DFT results

A neutral S vacancy defect in a sheet of WSSe (36-atom cell) was studied in HSEsol (remark: doubtful), where its ionization energy equals 6.20 eV.

Within LDA, an ultrathin sheet of SnTiSSe3 [Pm, No. 6] (1 layer) is found to have an electron work function of 5.88 eV.

Within r2SCAN, Sb substituting for Ge in A15 Nb3Ge [Pm-3n] (1 in 8) is found to have a substitution energy E_sub of -0.01 eV.

SnSiGe2 [P3m1, No. 156] was studied in LDA, where its DOS within ~0.4 eV of EF equals 0.075 states/eV per atom.

Within PBE, Sc6GaInN8 [Fmm2, No. 42] is found to have a volume per atom of 13.5 Å3/atom.

An ultrathin sheet of VS2 [P-3m1, No. 164] (3 layers) was studied in PW91, where its DOS within ~0.2 eV of EF equals 0.686 states/eV per atom.

Within PBEsol, WC-type MoN (11-20) (5.7 Å film) (remark: doubtful: it includes the strain energy of another functional's geometry) is found to have a surface energy γ of 2.34 J/m^2.

Within LDA, a neutral Hf vacancy in MnHfO3 [R3c] (40-atom cell) is found to have an average outward movement of the atoms coordinating the defect site of 0.198 angstrom and a displacement d_max of the most displaced host atom of 0.470 angstrom.

A Cd-on-In substitution (next to 1 P and 3 Sb) in In3PSb2 [P3m1, No. 156] (1 in 12) was studied in PBE, where its substitution energy E_sub equals 0.41 eV.

Within PBEsol, Hf4N3 (1 0 0) [I4/mmm, No. 139] (4.5 Å film) is found to have a mean nearest-neighbor separation of 2.206 angstrom, a separation of the film's two opposite outermost atomic planes of 2.481 angstrom and a closest atom–atom distance of 2.160 angstrom.

Within PBE, HgK2As (10-10) [P63/mmc, No. 194] (13.5 Å film) is found to have a calculated electronic band gap of 0.00 eV.

Within HSE06, AuScGe [F-43m, No. 216] is found to have a calculated lowest direct band-gap energy E_dir of 1.063 eV.

Within PBE+D3(BJ), Sb substituting for W in NbWS2Se2 [P-6m2] (11.1% Sb) is found to have a cell parameter a of 3.317 angstrom, a length of lattice vector c of 12.21 angstrom, an average distance from the dopant site to its 6 nearest neighbors of 2.686 angstrom and a per-atom volume change ΔV/V0 of 1.149 %.

MoTiSi2 (1 0 0) [Pmn21, No. 31] (7.9 Å film) was studied in PBEsol, where its mean nearest-neighbor separation equals 2.431 angstrom, its separation of the film's two opposite outermost atomic planes equals 5.958 angstrom and its closest atom–atom distance equals 2.341 angstrom.

A Nb-on-Mo substitution (next to 6 S) in Mo2S3Te [P3m1, No. 156] (1 in 8) was studied in r2SCAN+rVV10 (remark: doubtful: it includes the strain energy of another functional's geometry), where its substitution energy E_sub equals -1.14 eV.

Within PBEsol, CsCl-type RhFe (1 1 0) (6.3 Å film) is found to have a mean nearest-neighbor separation of 2.528 angstrom, a separation of the film's two opposite outermost atomic planes of 4.267 angstrom and a closest atom–atom distance of 2.487 angstrom.

Within PBE, Ti substituting for V in VInB2O6 [R-3] (1 in 4) is found to have a calculated largest energy gap near the Fermi level of 2.336 eV and a calculated energy separation between the highest filled and lowest empty states of 0.000 eV.

Within SevenNet-l3i5 (machine-learned potential), HgCdS2 (11-20) [P3m1, No. 156] (8.4 Å film) is found to have a surface energy γ of 0.21 J/m^2.

GaInAs2 (11-20) [P3m1, No. 156] (6.2 Å film) was studied in BLYP (remark: doubtful: it includes the strain energy of another functional's geometry), where its surface energy γ equals 0.29 J/m^2.

Within LDA, an ultrathin sheet of WS3 [P4/ncc, No. 130] (3 layers) is found to have an ionization energy of 6.02 eV.

Within PBE+D3, Cd2CaAs2 (11-20) [P-3m1, No. 164] (4.5 Å film) is found to have an ionization energy of 4.73 eV.

Bi2In2Ni3 [C2/m, No. 12] was studied in SevenNet-0 (machine-learned potential), where its bulk modulus equals 84 GPa.

GaAgNBr (11-20) [R3m, No. 160] (6.6 Å film) was studied in r2SCAN, where its conduction band minimum below the vacuum level equals 4.77 eV.

Measurements on TiSi (Pnma) find a formation enthalpy of -159 kJ/mol. TiSi [Cmmm] was studied in PET-OMat-S (machine-learned potential), where its formation energy from the elements equals -0.54 eV/atom.

SrBa2Si6N2O12 [P3, No. 143] was studied in r2SCAN+rVV10 (remark: doubtful: it includes the strain energy of another functional's geometry), where its formation energy from the elements equals -3.01 eV/atom.

ZnSiN2 [P3m1, No. 156] was studied in revPBE+D3(BJ), where its calculated lowest direct band-gap energy E_dir equals 0.797 eV.

Within PET-OMat-S (machine-learned potential), InScN2 [P3m1, No. 156] is found to have an elastic tensor component C44 of 48.79 GPa.

Experimentally, BiI3 (R-3) has a band gap of 1.73 eV (trigonal layered, bulk). Within PBE+D3(BJ), rhombohedral BiI3 [R-3] is found to have a calculated electronic band gap of 2.35 eV.

MgGeO3 (1 0 0) [C2/m, No. 12] (12.4 Å film) was studied in PBEsol, where its mean nearest-neighbor separation equals 1.812 angstrom, its separation of the film's two opposite outermost atomic planes equals 12.18 angstrom and its closest atom–atom distance equals 1.719 angstrom.

MgCd2ZnS4 [Pm] was studied in PBEsol, where its bulk modulus equals 63 GPa.

Within PBE, Lu2IrAgBi2 [R3m] is found to have a DOS within ~0.4 eV of EF of 0.127 states/eV per atom.

TiSc2SiO7 [Cm, No. 8] was studied in MACE-MPA-0 (machine-learned potential), where its bulk modulus equals 137 GPa.